We ran PBEsol on HSE06 geometries on Ti on Hf's site in HfZrO4 (Pc) (polar orthorhombic phase, Hf and Zr in alternate (001) planes, charge +2, spin 1, about C1 symmetry, nucleus: O with 2 Zr at 2.19 to 2.31 Å, 1 Ti at 2.21 Å and 1 O at 2.49 Å, with the most spin) (remark: a lower, rearranged state exists) and found that its a_iso(¹⁷O) is -11.4 MHz, its A_dip(¹⁷O) (A∥ = A_iso + 2A_dip) is -42.7 MHz, its ¹⁷O NQCC is -8.26 MHz and its ∫(ρ↑ − ρ↓) dV over the atom's Voronoi cell is 0.590 electrons.
We ran PBEsol on HSE06 geometries on Mg at the Al position in α-Al2O3 (R-3c, no. 167) (charge 0, spin 1/2, about C1 symmetry, nucleus: O with 4 Al at 1.88 to 2.04 Å, 2.46 Å from the atom with the most spin) and found that its a_iso(¹⁷O) is -12.5 MHz, its A_dip(¹⁷O) (A∥ = A_iso + 2A_dip) is -29.4 MHz, its ¹⁷O NQCC is -1.39 MHz and its ∫(ρ↑ − ρ↓) dV over the atom's Voronoi cell is 0.183 electrons.
We ran DD-PBE0 on HSE06 geometries on Fe on Hf's site in monoclinic HfO2 (P21/c) (charge +1, spin 5/2, about C1 symmetry, nucleus: O with 3 Hf at 2.04 to 2.17 Å, 4.01 Å from the atom with the most spin) and found that its a_iso(¹⁷O) is -1.91 MHz, its A_dip(¹⁷O) (A∥ = A_iso + 2A_dip) is -1.77 MHz, its ¹⁷O NQCC is 1.28 MHz and its ∫(ρ↑ − ρ↓) dV over the atom's Voronoi cell is 0.046 electrons.
We ran DD-PBE0 on HSE06 geometries on the O vacancy paired with Mg at the Si position in α-quartz SiO2 (P3_221, no. 154) (charge +1, spin 1/2, about C1 symmetry, nucleus: O with 2 Si at 1.60 to 1.63 Å, 2.51 Å from the atom with the most spin) (remark: HSE06, which gave the structure, may spread the hole too far) and found that its a_iso(¹⁷O) is -4.90 MHz, its A_dip(¹⁷O) (A∥ = A_iso + 2A_dip) is -8.47 MHz, its ¹⁷O NQCC is -5.33 MHz and its ∫(ρ↑ − ρ↓) dV over the atom's Voronoi cell is 0.041 electrons.
We ran DD-PBE0 on HSE06 geometries on a F interstitial defect paired with a F interstitial defect in c-In2O3 (charge -1, spin 1/2, about C1 symmetry, nucleus: O with 3 In at 2.13 to 2.26 Å and 1 F at 2.31 Å, with the most spin) and found that its a_iso(¹⁷O) is -49.4 MHz, its A_dip(¹⁷O) (A∥ = A_iso + 2A_dip) is -130 MHz, its ¹⁷O NQCC is -13.5 MHz and its ∫(ρ↑ − ρ↓) dV over the atom's Voronoi cell is 0.869 electrons.
When a H interstitial defect paired with N at the O position in ZnO (charge +1, spin 1/2, about Cs symmetry, nucleus: O with 4 Zn at 1.96 to 1.98 Å, 3.22 Å from the atom with the most spin, mean of 2 alike) is calculated with DD-PBE0 on HSE06 geometries, the a_iso(¹⁷O) is -4.22 MHz, the A_dip(¹⁷O) (A∥ = A_iso + 2A_dip) is -3.88 MHz, the ¹⁷O NQCC is -0.44 MHz and the ∫(ρ↑ − ρ↓) dV over the atom's Voronoi cell is 0.021 electrons.
When Li at the Zn position in ZnGaInO4 (P2/m, no. 10) (Ga and Zn ordered in rows, charge +1, spin 1, about C1 symmetry, nucleus: O with 1 Ga at 1.91 Å, 1 Li at 1.97 Å and 1 Zn at 2.03 Å, with the most spin, mean of 2 alike) is calculated with DD-PBE0 on HSE06 geometries, the a_iso(¹⁷O) is -25.3 MHz, the A_dip(¹⁷O) (A∥ = A_iso + 2A_dip) is -62.4 MHz, the ¹⁷O NQCC is -13.0 MHz and the ∫(ρ↑ − ρ↓) dV over the atom's Voronoi cell is 0.819 electrons.
We ran r2SCAN on HSE06 geometries on Mg on Ga's site next to a vacancy of O in β-Ga2O3 (C2/m) (charge 0, spin 1/2, on the O site with 3 Ga at a mean 1.91 Å and the Ga site with 6 O at a mean 2.00 Å, about C1 symmetry, nucleus: O with 3 Ga at 1.84 to 1.95 Å, 1.85 Å from the atom with the most spin) (remark: this charge is never the stable one; in a test radical the isotropic part was over 25% off the all-electron value) and found that its a_iso(¹⁷O) is -51.6 MHz and its A_dip(¹⁷O) (A∥ = A_iso + 2A_dip) is -10.7 MHz.